First-principles data

dissociation of gas-phase GaCl(NH₃)⁺ into Ga(NH₃)⁺ and Cl by ωB97M-V//ωB97X-D3(BJ) (remark: not checked against measurements) => energy change on dissociation at 0 K 1.59 eV
the gas-phase dissociation SiHBr2⁺ → SiHBr⁺ + Br by ωB97M-V//ωB97X-D3(BJ) (remark: not checked against measurements) => energy change on dissociation at 0 K 3.93 eV
gas-phase dissociation GeCl2(OEt)⁺ → GeCl(OEt) + Cl⁺ by ωB97M-V//ωB97X-D3(BJ) (remark: not checked against measurements) => energy change on dissociation at 0 K 6.87 eV
gas-phase dissociation CH2FCH=CH2⁻ (in loosely held pieces) → CH2FCCH2 + H⁻, parent molecule: 3-fluoropropene by ωB97M-V//ωB97X-D3(BJ) (remark: not checked against measurements; the ion is at best metastable) => energy change on dissociation at 0 K 3.64 eV
gas-phase dissociation HfEt(NMe2)⁻ → HfEt + NMe2⁻ by ωB97M-V//ωB97X-D3(BJ) (remark: not checked against measurements; more diffuse functions might bind the anion more) => energy change on dissociation at 0 K 3.58 eV
the gas-phase dissociation AlF2⁺ → AlF⁺ + F by ωB97M-V//ωB97X-D3(BJ) (remark: not checked against measurements) => energy change on dissociation at 0 K 5.49 eV
the gas-phase dissociation BMe2(NH2)⁺ → BMe2⁺ + NH2 by ωB97M-V//ωB97X-D3(BJ) (remark: not checked against measurements) => energy change on dissociation at 0 K 2.10 eV
the gas-phase dissociation CClBr3⁻ → CClBr2 + Br⁻ by ωB97M-V//ωB97X-D3(BJ) (remark: not checked against measurements) => energy change on dissociation at 0 K 0.43 eV
gas-phase reaction CrOCl⁻ → CrO + Cl⁻ by ωB97M-V//ωB97X-D3(BJ) (remark: not checked against measurements) => energy change on dissociation at 0 K 2.71 eV
gas-phase dissociation Bi(NMe2)2⁻ → Bi(NMe2) + NMe2⁻ by ωB97M-V//ωB97X-D3(BJ) (remark: not checked against measurements; a ground state's spin is unsure) => energy change on dissociation at 0 K 2.32 eV
the gas-phase dissociation YCl2I⁺ → YCl2 + I⁺ by ωB97M-V//ωB97X-D3(BJ) (remark: not checked against measurements; includes a large, rough spin-orbit shift) => energy change on dissociation at 0 K 4.66 eV
gas-phase dissociation GeH2(PMe3)⁺ → GeH(PMe3) + H⁺ by ωB97M-V//ωB97X-D3(BJ) (remark: not checked against measurements) => energy change on dissociation at 0 K 9.58 eV
removal of one neutral iodine atom from gaseous HfCl₃I⁻ to leave HfCl₃⁻ by ωB97M-V//ωB97X-D3(BJ) (remark: not checked against measurements) => energy change on dissociation at 0 K 3.59 eV
gas-phase dissociation TiCpBr3⁺ → TiCpBr2 + Br⁺ by ωB97M-V//ωB97X-D3(BJ) (remark: not checked against measurements; far from the other functionals) => energy change on dissociation at 0 K 5.11 eV
the gas-phase dissociation CoCl2(PH3)⁻ → CoCl(PH3)⁻ + Cl by ωB97M-V//ωB97X-D3(BJ) (remark: not checked against measurements) => energy change on dissociation at 0 K 4.89 eV
gas-phase dissociation NiPr2⁺ (rearranged) → CH3CHNCH(CH3)2⁺ + CH3, parent molecule: diisopropylaminyl radical by ωB97M-V//ωB97X-D3(BJ) (remark: not checked against measurements) => energy change on dissociation at 0 K 4.16 eV
reaction Si₂H₅Cl⁺(g) → Si₂H₅(g) + Cl⁺(g), parent molecule: chlorodisilane by ωB97M-V//ωB97X-D3(BJ) (remark: not checked against measurements) => energy change on dissociation at 0 K 8.02 eV
gas-phase reaction Mo(O)H₂⁻ → Mo(O)H + H⁻ by ωB97M-V//ωB97X-D3(BJ) (remark: not checked against measurements; a ground state's spin is unsure) => energy change on dissociation at 0 K 3.63 eV
the gas-phase dissociation SiF2(OiPr)⁻ → SiF(OiPr) + F⁻ by ωB97M-V//ωB97X-D3(BJ) (remark: not checked against measurements) => energy change on dissociation at 0 K 3.16 eV
reaction RuOF₂⁺(g) → RuOF(g) + F⁺(g) by ωB97M-V//ωB97X-D3(BJ) (remark: not checked against measurements; a ground state's spin is unsure) => energy change on dissociation at 0 K 10.69 eV
the gas-phase dissociation RhCl⁺ → Rh⁺ + Cl by ωB97M-V//ωB97X-D3(BJ) (remark: not checked against measurements; an atom's spin-orbit lowering may be too small) => energy change on dissociation at 0 K 1.82 eV
gas-phase dissociation InHMe⁺ → InMe⁺ + H by ωB97M-V//ωB97X-D3(BJ) (remark: not checked against measurements) => energy change on dissociation at 0 K 2.61 eV
reaction ICl₃⁺(g, rearranged) → ICl₂(g) + Cl⁺(g) by ωB97M-V//ωB97X-D3(BJ) (remark: not checked against measurements) => energy change on dissociation at 0 K 5.13 eV
removal of one neutral SiH₃ fragment from the free Sc(SiH₃)Cl₂⁻ ion to leave ScCl₂⁻ by ωB97M-V//ωB97X-D3(BJ) (remark: not checked against measurements) => energy change on dissociation at 0 K 2.77 eV
gas-phase dissociation SiH2(OiPr)⁺ → SiH(OiPr) + H⁺ by ωB97M-V//ωB97X-D3(BJ) (remark: not checked against measurements) => energy change on dissociation at 0 K 8.94 eV
dissociation of gas-phase (CH₂SiH₃)₂⁺ into SiH₃CHCH₂SiH₃⁺ and H, parent molecule: 1,4-disilabutane by ωB97M-V//ωB97X-D3(BJ) (remark: not checked against measurements) => energy change on dissociation at 0 K 1.82 eV
Zn(NH₂)⁺ → Zn⁺ + NH₂ (gas phase) by ωB97M-V//ωB97X-D3(BJ) (remark: not checked against measurements) => energy change on dissociation at 0 K 2.47 eV
SiCl₂(CO)⁺ → CO⁺ + SiCl₂ (gas phase) by ωB97M-V//ωB97X-D3(BJ) (remark: not checked against measurements) => energy change on dissociation at 0 K 5.44 eV
the gas-phase dissociation MnCl(CO)3⁺ → Mn(CO)3⁺ + Cl by ωB97M-V//ωB97X-D3(BJ) (remark: not checked against measurements; far from the other functionals) => energy change on dissociation at 0 K 3.67 eV
the gas-phase dissociation SnCl2I⁻ → SnCl2⁻ + I by ωB97M-V//ωB97X-D3(BJ) (remark: not checked against measurements) => energy change on dissociation at 0 K 3.11 eV
Ru(C₄H₆)(CO)₂⁺ + CO dissociation channel of isolated Ru(C₄H₆)(CO)₃⁺, ligand: butadiene by ωB97M-V//ωB97X-D3(BJ) (remark: not checked against measurements; far from the other functionals) => energy change on dissociation at 0 K 1.07 eV
SeCl⁺ + NCO dissociation channel of isolated SeCl(NCO)⁺ by ωB97M-V//ωB97X-D3(BJ) (remark: not checked against measurements) => energy change on dissociation at 0 K 2.77 eV